First-principles data

SrRu$_{2}$As$_{2}$ (strontium ruthenium arsenide) (I4/mmm, tetragonal), (001) face / r2SCAN meta-GGA / surface energy per unit area: 0.73 J/m2
ordered Mg$_{0.125}$Zn$_{0.875}$O (P3m1, trigonal), (10-10) face / r2SCAN meta-GGA / surface energy per unit area: 1.14 J/m2
ZnRh$_{2}$Se$_{4}$ (zinc rhodium selenide) (Fd-3m, cubic), (110) face / r²SCAN+rVV10 (remark: may be polar) / surface energy per unit area: 1.05 J/m2
LiLaMg2 (F-43m), (210) surface / r2SCAN meta-GGA / surface energy per unit area: 0.89 J/m2
AgCuHgSnTe$_{4}$ (I-4, tetragonal), (105) face / r²SCAN+rVV10 / surface energy per unit area: 0.47 J/m2
Nb$_{3}$W intermetallic (Pmma, orthorhombic), (201) face / r2SCAN meta-GGA / surface energy per unit area: 2.72 J/m2
ZrPd$_{2}$Be$_{3}$ intermetallic (P6/mmm, hexagonal), (11-20) face / r²SCAN+rVV10 / surface energy per unit area: 2.29 J/m2
Hf$_{2}$ZrMoO (hafnium zirconium molybdenum oxide) (P4/mmm, tetragonal), (101) face / DFT (PBEsol) (remark: perhaps lowered by a distortion) / surface energy per unit area: 2.24 J/m2
NaLi$_{2}$Ga intermetallic (Fm-3m, cubic), (111) face / r2SCAN meta-GGA / surface energy per unit area: 0.49 J/m2
ordered Zr$_{0.5}$Ti$_{0.5}$B$_{2}$ (P6/mmm, hexagonal), (10-12) face / r2SCAN meta-GGA / surface energy per unit area: 3.06 J/m2
RbPrZnS$_{3}$ (rubidium praseodymium zinc sulfide) (Pnma, orthorhombic), (101) face / r²SCAN+rVV10 / surface energy per unit area: 0.61 J/m2
AlHS (R3m, rhombohedral), (11-20) face / r²SCAN+rVV10 / surface energy per unit area: 0.40 J/m2
Li$_{2}$BeSnTe$_{4}$ (lithium beryllium tin telluride) (I-42m, tetragonal), (213) face / r²SCAN+rVV10 / surface energy per unit area: 0.48 J/m2
SrCu2O4 (Fmmm), (011) surface / r²SCAN+rVV10 / surface energy per unit area: 0.56 J/m2
OF (C2, monoclinic), (20-1) face / r²SCAN+rVV10 / surface energy per unit area: 0.09 J/m2
GeAs (Pnnm), (110) surface / r2SCAN meta-GGA / surface energy per unit area: 0.33 J/m2
NbV$_{2}$ intermetallic (Fd-3m, cubic), (331) face / r²SCAN+rVV10 / surface energy per unit area: 3.11 J/m2
CsInBiSb$_{3}$ (cesium indium bismuth antimonide) (Pnma, orthorhombic), (101) face / r²SCAN+rVV10 (remark: perhaps lowered by a distortion) / surface energy per unit area: 0.51 J/m2
NbW$_{3}$ intermetallic (R-3m, rhombohedral), (10-11) face / r2SCAN meta-GGA / surface energy per unit area: 3.65 J/m2
LaAlTiSnO$_{6}$ (R3, rhombohedral), (01-15) face / r2SCAN meta-GGA (remark: may be polar) / surface energy per unit area: 1.32 J/m2
Ta$_{2}$C (tantalum carbide) (R-3m, rhombohedral), (10-17) face / r²SCAN+D4 / surface energy per unit area: 2.93 J/m2
LiFePtO$_{4}$ (lithium iron platinum oxide) (Imma, orthorhombic), (001) face / r2SCAN meta-GGA (remark: may be polar) / surface energy per unit area: 1.32 J/m2
ordered RuTe$_{1.75}$Se$_{0.25}$ (R3, rhombohedral), (01-12) face / r2SCAN meta-GGA (remark: may be polar) / surface energy per unit area: 1.16 J/m2
AuInO$_{2}$ (gold indium oxide) (R-3m, rhombohedral), (01-15) face / r²SCAN+rVV10 / surface energy per unit area: 1.22 J/m2